DFT results

Q: What does GGA-PBE give for IrCoNiSi₆ in I4mm, no. 107 (biaxial ε∥ = -1.5%, (001) plane)?
A: The lattice constant a is 3.811 Å, the c lattice constant is 17.15 Å, the mass density is 6.378 g/cm^3, the mean nearest-neighbour distance is 2.348 Å, the minimum distance from Co to its nearest neighbors is 2.310 Å and the longest center-to-vertex distance in the Co coordination polyhedron is 2.344 Å.

Task: estimate the GGA-PBE result for Sr₂HfTaO₆ in P4/mmm, no. 123 (+2.25% shear, axes [001] and [110]).
Answer: electronic DOS in a window of about ±0.2 eV centered on the Fermi energy 0.209 states/eV per atom, E(ε) − E(0) 1.305 meV/atom and shear stress τ 1.343 GPa

Q: What does GGA-PBEsol give for InGaAs2 in P3m1 (-0.75% biaxial strain in the (11-20) plane)?
A: The lowest q = 0 optical phonon frequency ν_opt (minus sign if imaginary) is 41.23 cm⁻¹.

Q: What does GLLB-SC give for cristobalite-type GeO₂ in P4₁2₁2, no. 92 (+1.6% biaxial strain parallel to (110), zero out-of-plane strain)?
A: The calculated energy gap is 6.33 eV.
As measured, unstrained GeO2 (rutile, P42/mnm) has an optical gap of 5.35 eV (direct-allowed transition).